Simulation summary

HSE06 on r²SCAN geometries gives an In atom (bonded to 6 O at 2.07 to 2.33 Å) in non-crystalline In–Ga–Zn oxide with [In]:[Ga]:[Zn] = 1:2:1 (non-defective cell, melt-quench realization 1) (remark: such values missed their lab check, which had only other elements; a learned potential made the glass; the sign means little, as η is near 1) a nuclear quadrupole interaction constant C_Q(¹¹⁵In) of 173 MHz. a collision-limit estimate on ωB97M(2)//PBE0-D3(BJ) gives the gas-phase reaction LaCp3(NHMe2) → LaCp3 + HNMe2 (remark: not checked against measurements) a log10 of an upper bound on the high-pressure rate constant in s⁻¹ at 200 °C of 8.9, a log10 of an upper bound on the high-pressure rate constant in s⁻¹ at 300 °C of 10.5 and a log10 of an upper bound on the high-pressure rate constant in s⁻¹ at 400 °C of 11.6. scalar-relativistic r²SCAN predicts that an isolated system of one neutral hydrogen atom and one neutral lutetium atom (lowest state identified, spin-unrestricted SCF) has a ⟨S²⟩ value at R = 0.3 Å of 2.06, a ⟨S²⟩ value at R = 0.35 Å of 2.04, a ⟨S²⟩ value at R = 0.4 Å of 2.02, a ⟨S²⟩ value at R = 0.45 Å of 2.01, a ⟨S²⟩ value at R = 0.5 Å of 2.02 and a ⟨S²⟩ value at R = 0.6 Å of 0.00. r2SCAN predicts that the intrinsic stacking fault (ISF) on (111) in C (Fd-3m, no. 227) (3% out-of-plane compression, with work against the resulting constant stress counted in the energy) (remark: not checked against measurements) has a planar fault energy of 548 mJ/m². PBEsol (partly with r²SCAN force constants) + T-matrix and Boltzmann transport predicts that substitutional ruthenium in Si (zero net charge) (remark: the same calculation in r2SCAN missed its lab check; from a small supercell, whose images affect the defect strongly) has a critical defect density n_c for a 10% loss of lattice thermal conductivity (LTC) at 300 K of 4.5e+18 cm⁻³ and a critical defect density n_c for a 50% loss of lattice thermal conductivity (LTC) at 300 K of 1e+20 cm⁻³. rev-vdW-DF2 gives a single Ni adatom on θ-TaN(0001), with a full layer of NH in the places of the next N (remark: the same calculation in r2SCAN+rVV10 missed its lab check on metal adatoms; the program warned about an electronic state; an idealized termination) an E_ad, free-atom reference (negative for exothermic adsorption) of -2.631 eV. r2SCAN predicts that a Ga atom (neighbours O at 1.82, 1.84, 1.84 and 1.95 Å; nearest metal Ga at 2.89 Å; 3.9 Å from the defect) at an O vacancy (charge +1; the missing O was bonded to 2 Ga and 1 Zn; nearest metals Ga at 1.8 Å, Zn at 2.0 Å, Ga at 2.7 Å, Ga at 3.5 Å and Ga at 3.6 Å) in non-crystalline Ga-Zn oxide of metal composition Ga:Zn = 1:1 (remark: not checked against measurements; a learned potential made the glass; this method's Ga and In couplings were 30 to 70% too small in two measured radicals; the isotropic part lacks core polarization; this form is never the stable one in HSE06) has an isotropic average Tr(A)/3 of the ⁶⁹Ga hyperfine tensor of 19.8 MHz, a smallest-magnitude ⁶⁹Ga A-tensor principal value of 19.1 MHz, an intermediate-magnitude ⁶⁹Ga A-tensor principal component of 20.0 MHz and a principal ⁶⁹Ga hyperfine coupling constant of largest magnitude of 20.3 MHz. ωB97M-V/SMD//B3LYP-D4 predicts that aqueous germanium–hydrogen bond oxidation in the GeH(SiH3)2–H cluster model of SiGe with HO2⁻ as the oxidizing agent (3 further explicit waters, etchant at 1 mol/L) (remark: this method missed its lab check) has a G_rel of the reactant complex (RC) at 25 °C, with the infinitely separated reactants set to zero of 18.3 kJ/mol and a ΔG of the product complex vs. separated reactants (25 °C) of -328.6 kJ/mol. scalar-relativistic r²SCAN gives an isolated system of one neutral calcium atom and one neutral bromine atom (lowest state identified, spin-unrestricted SCF) a ⟨S²⟩ value at R = 2 Å of 0.75 and a ⟨S²⟩ value at R = 2.2 Å of 0.75. r2SCAN predicts that L12 Al3Li(111) with one adsorbed O atom per cell (111 Å² surface cell) (remark: not checked against measurements) has a k∥-conserving fraction of electron reflection of 0.75 and a R_inter (fraction of electrons reflected into another band) of 0.37. PBEsol ΔSCF on r²SCAN+rVV10 geometries predicts that a C atom (in C4H8O; bonded to 2 H and 2 C; one of 2 alike) of reacted butanal (turned into C4H10NO (with NH2 from the slab, on Si)) on (0001) face of beta-Si3N4 bearing 6.0 NH2 and 6.0 NH species per square nanometre (surface coverage 0.67 nm⁻²) (remark: its lab check passed, but had no case like this; other products may be lower) has a C 1s BE (vs. E_vac of the adsorbate-free surface, one-point calibration to experiment) of 289.31 eV. transition-state theory on r²SCAN+rVV10 predicts that tetrakis(tert-butoxo)hafnium adsorbed on a full inhibitor layer of butanethiol (bound by BuSH → C4H9S* + ½ H2; 5.7 per nm²), less one molecule per cell, on bare Ru(0001) (1.57 nm² cell, gas at 10 Pa) (remark: not checked against measurements; with estimated vibrations) has a log10 of the equilibrium site occupancy (fraction of sites) by the intact molecule at 250 °C, neglecting reactions of -9.9.